Simulation summary

We ran r²SCAN on Zr<sub>3</sub>ScS [Pm-3m] and found that its bulk modulus K is 107 GPa.

We ran PBEsol on PdRuZr<sub>2</sub> [P4/mmm] and found that its bulk modulus K is 174 GPa.

When åkermanite-type CuSr<sub>2</sub>Si<sub>2</sub>O<sub>7</sub> is calculated with PBEsol, the bulk modulus K is 93 GPa.

When MnPbAg<sub>2</sub>Cl<sub>6</sub> [R-3] is calculated with PET-OMat-S (machine-learned potential), the bulk modulus K is 31 GPa.

We ran PET-OMAD-S (machine-learned potential) on W<sub>4</sub>ZnMg<sub>3</sub>N<sub>8</sub> [C2/m] and found that its bulk modulus K is 256 GPa.

When TiSi6C7 [Imm2] is calculated with PBEsol, the bulk modulus K is 212 GPa.

We ran MEAM (force field) on Ni<sub>4</sub>Co<sub>5</sub>Mn [Pmmm] and found that its bulk modulus K is 198 GPa.

We ran r²SCAN on HfTa2TiSi2 [Pmc21] and found that its bulk modulus K is 185 GPa.

We ran PET-OMat-S (machine-learned potential) on ordered Ta<sub>0.25</sub>Nb<sub>0.75</sub>Sn<sub>2</sub> [P422] and found that its bulk modulus K is 87 GPa.

When TaZrHfTiSe<sub>8</sub> [P2/m] is calculated with rVV10, the bulk modulus K is 38 GPa.

We ran PET-OMat-S (machine-learned potential) on In<sub>8</sub>Au<sub>2</sub>Ir<sub>2</sub>CaSr<sub>3</sub> [Cm] and found that its bulk modulus K is 53 GPa.

When Sc<sub>2</sub>SbSe [R-3m] is calculated with PBEsol, the bulk modulus K is 79 GPa.